half-Heusler yttrium palladium bismuthide by vdW-DF2 → lowest optical phonon at the zone centre (negative if imaginary) 109.7 cm⁻¹
SbGaAs2 [P-4m2, no. 115] by DFT (PBE) → lowest optical phonon at the zone centre (negative if imaginary) 39.26 cm⁻¹
ScAlP2 [R3m, no. 160] by PET-OMat-S (machine-learned potential) → lowest optical phonon at the zone centre (negative if imaginary) 65.57 cm⁻¹
ordered Ga0.5Al0.5N [P3m1, no. 156] by PBE+D3 → lowest optical phonon at the zone centre (negative if imaginary) 180.2 cm⁻¹
HfSnO4 [Cmmm, no. 65], +1.6% biaxial strain in the (100) plane by DFT (PBE) → lowest optical phonon at the zone centre (negative if imaginary) 115.9 cm⁻¹, mean electronic relative permittivity 4.622
In4Ga3BN8 [Pm] by PET-OMat-S (machine-learned potential) → lowest optical phonon at the zone centre (negative if imaginary) -445.2 cm⁻¹
Cd4Hg2S5Te [P3m1, no. 156] by PET-MAD-S 1.6+D3(BJ) (machine-learned potential) → lowest optical phonon at the zone centre (negative if imaginary) 15.23 cm⁻¹
cubic perovskite potassium nickel trifluoride [Pm-3m, no. 221], -0.75% biaxial strain in the (001) plane by MACE-MPA-0 (machine-learned potential) (remark: not the ground state) → lowest optical phonon at the zone centre (negative if imaginary) 133.6 cm⁻¹
WSiC2 [P-4m2, no. 115] by PET-MAD-S 1.6 (machine-learned potential) → lowest optical phonon at the zone centre (negative if imaginary) 205.3 cm⁻¹
InGaPSb [Pmm2] by DFT (PBEsol) (remark: doubtful: the pseudopotential, basis or grid may have caused an error) → lowest optical phonon at the zone centre (negative if imaginary) -66.49 cm⁻¹
MgScSe2I [I-4m2] by DFT (PBEsol) → lowest optical phonon at the zone centre (negative if imaginary) 34.79 cm⁻¹
lithium indium telluride (LiInTe2) [P3m1, no. 156], +0.75% biaxial strain in the (0001) plane by DFT (PBE) → lowest optical phonon at the zone centre (negative if imaginary) 29.86 cm⁻¹